Simulation summary

compound	functional	remark	result
CrCuP₂S₆ bilayer	r²SCAN+rVV10	this method failed a lab check: normal stiffness	normal stiffness 54.3 GPa/nm
Hf₃Te₂ bilayer	r²SCAN+rVV10	-	normal stiffness 59.7 GPa/nm; shear stiffness 26.3 GPa/nm; gap between the layers' outermost nuclei 3.08 Å
bilayer Na2MgS2O6(H2O)2	r²SCAN+rVV10	this method failed a lab check: normal stiffness	normal stiffness 111 GPa/nm
TaCoTe₂ bilayer	r²SCAN+rVV10	-	normal stiffness 61.6 GPa/nm; shear stiffness 14.2 GPa/nm; gap between the layers' outermost nuclei 2.76 Å